Calculated properties

crystal & space group & case & functional & remark & result \\
\hline
orthorhombic ScTi$_{2}$N$_{2}$ & Immm & (010) face, d$_{slab}$ = 8.2 Å & PBEsol+DMFT & - & maximum long-time d-shell magnetic moment in the paramagnetic phase 0.185 μB; instantaneous d-shell moment (maximum over sites) 1.494 μB; effective mass enhancement 1.180 \\
cubic Fe$_{11}$Si$_{5}$ & Pm$\bar{3}$m & Sn substituting for Fe (SnFe) (next to 8 Fe), 9.09% Sn doping & PBEsol+DMFT & - & maximum long-time d-shell magnetic moment in the paramagnetic phase 2.429 μB; instantaneous d-shell moment (maximum over sites) 2.669 μB \\
V2AlN & R-3m & (11-20) surface, 4.3 Å film & PBEsol+DMFT & - & maximum long-time d-shell magnetic moment in the paramagnetic phase 0.308 μB; instantaneous d-shell moment (maximum over sites) 1.840 μB; effective mass enhancement 1.332 \\
tetragonal NiTa$_{2}$O$_{6}$ (nickel tantalate) & P4$_{2}$/mnm & Cu substituting for Ni (CuNi), 1/4 substitution & PBEsol+DMFT & - & maximum long-time d-shell magnetic moment in the paramagnetic phase 1.856 μB; instantaneous d-shell moment (maximum over sites) 1.899 μB \\
RbVBr$_{3}$ & - & film, in (10$\bar{1}$0) orientation,, ~13 Å thick, outermost Rb replaced by Cs & PBEsol+DMFT & - & maximum long-time d-shell magnetic moment in the paramagnetic phase 2.954 μB; instantaneous d-shell moment (maximum over sites) 3.046 μB \\
Heusler HfCo$_{2}$Al & - & neutral Co vacancy (VCo), periodic cell with 32 atoms & PBEsol+DMFT & - & maximum long-time d-shell magnetic moment in the paramagnetic phase 0.411 μB; instantaneous d-shell moment (maximum over sites) 1.447 μB \\
Sr4MnSnO8 & P4/mmm & Se substituting for O (next to 1 Sn), 1 in 16 & PBEsol+DMFT & not the ground state & maximum long-time d-shell magnetic moment in the paramagnetic phase 2.991 μB; instantaneous d-shell moment (maximum over sites) 3.191 μB \\
rock-salt indium(II) selenide & - & vanadium substituting for In, 12.5% V doping & PBEsol+DMFT & - & maximum long-time d-shell magnetic moment in the paramagnetic phase 2.816 μB; instantaneous d-shell moment (maximum over sites) 3.003 μB \\
orthorhombic CoIn$_{2}$ & Fddd & - & PBEsol+DMFT & - & maximum long-time d-shell magnetic moment in the paramagnetic phase 0.352 μB; instantaneous d-shell moment (maximum over sites) 1.415 μB; effective mass enhancement 1.494 \\
Mn5Al8 & R3m & - & PBEsol+DMFT & - & maximum long-time d-shell magnetic moment in the paramagnetic phase 0.758 μB; instantaneous d-shell moment (maximum over sites) 2.101 μB \\
cubic CrFe$_{4}$Rh & F$\bar{4}$3m & Ni substituting for Rh (NiRh), 1/4 substitution & PBEsol+DMFT & - & maximum long-time d-shell magnetic moment in the paramagnetic phase 1.323 μB; instantaneous d-shell moment (maximum over sites) 2.595 μB \\
trigonal Co$_{5}$Pd$_{4}$Ni & P3m1 & - & PBEsol+DMFT & - & maximum long-time d-shell magnetic moment in the paramagnetic phase 1.741 μB; instantaneous d-shell moment (maximum over sites) 1.949 μB \\
hexagonal NiCu$_{3}$ & P$\bar{6}$m2 & (11$\bar{2}$0) face, d$_{slab}$ = 3.7 Å & PBEsol+DMFT & - & maximum long-time d-shell magnetic moment in the paramagnetic phase 0.691 μB; instantaneous d-shell moment (maximum over sites) 1.024 μB; effective mass enhancement 4.117 \\
cubic Hf$_{2}$Co$_{6}$B & Fm$\bar{3}$m & (111) face, d$_{slab}$ = 4.3 Å & PBEsol+DMFT & - & maximum long-time d-shell magnetic moment in the paramagnetic phase 0.592 μB; instantaneous d-shell moment (maximum over sites) 1.492 μB; effective mass enhancement 1.992 \\
CsCl-type cobalt monosilicide & - & - & PBEsol+DMFT & - & maximum long-time d-shell magnetic moment in the paramagnetic phase 0.256 μB; instantaneous d-shell moment (maximum over sites) 1.310 μB \\
rhombohedral Cr$_{3}$GaTiSe$_{8}$ & R3m & neutral Cr vacancy (VCr), periodic cell with 26 atoms & PBEsol+DMFT & - & maximum long-time d-shell magnetic moment in the paramagnetic phase 3.199 μB; instantaneous d-shell moment (maximum over sites) 3.422 μB \\